First-principles data

Formula, Space group, Case, Theory, Electronic DOS in a window of about ±0.4 eV centered on the Fermi energy [states/eV per atom]
Sc6BSe5, "C2/m, #12", "neutral interstitial Se (Se_{i}), supercell of 36 atoms", r2SCAN, 0.390
TlAuSe, C2/m, -, HSE06, 0.055